rhombohedral Ga4AlN5 (R3m) / PET-MAD-S 1.6+D3(BJ) (machine-learned potential) / bulk modulus B_0 196 GPa
Ca2Li3 (P-3m1) / PET-MAD-S 1.6 (machine-learned potential) (remark: without LO-TO splitting) / highest phonon wavenumber at q = 0 (without LO–TO splitting) 396 cm^-1
Sr2CaLaIr (P4/mmm) / r²SCAN-L / D(E) averaged from about 0.2 eV below to about 0.2 eV above E_F 0.728 states/eV per atom
Cs2KCl3 (P-3m1), on the lattice of Cs2KBr3 / evGW@r²SCAN / calculated lowest direct band-gap energy E_dir 8.395 eV
hexagonal zirconium dialuminide (P6/mmm), under uniaxial strain of -4.5% in the [1-100] direction, other dimensions fixed / PET-MAD-S 1.6 (machine-learned potential) (remark: without LO-TO splitting) / highest phonon wavenumber at q = 0 (without LO–TO splitting) 460 cm^-1
tetragonal YScIn2N4 (P4mm), under biaxial strain of -1% in the (001) plane / HSE / calculated lowest direct band-gap energy E_dir 1.676 eV / elastic strain energy 2.494 meV per atom / half-trace of the in-plane stress tensor (compression negative) -3.183 GPa
CrMn2Ni (Fm-3m) / GGA-PBEsol (remark: doubtful) / E_form 0.06 eV/atom
cubic Zr6PdSb (Pm-3), at the lattice parameters of Ti6PdSb / HSE / calculated band gap 0.00 eV
monoclinic Mg4ZnHgO6 (C2/m) / BEEF-vdW (remark: doubtful: the cell and its end members may not have kept one structure) / Mg5HgO6–Zn5HgO6 mixing energy (C2/m endmembers as reference) -3.001 meV per atom
trigonal cadmium metaphosphate (P-31m) / r²SCAN+D4 / E_form -2.06 eV/atom
orthorhombic Sc2O (Fddd) / r²SCAN+D3(BJ)-ATM / D(E) averaged from about 0.4 eV below to about 0.4 eV above E_F 0.608 states/eV per atom
ScAgCuIn (F-43m), +2% biaxial strain in the (001) plane / PET-OMat-S (machine-learned potential) (remark: without LO-TO splitting) / highest phonon wavenumber at q = 0 (without LO–TO splitting) 203 cm^-1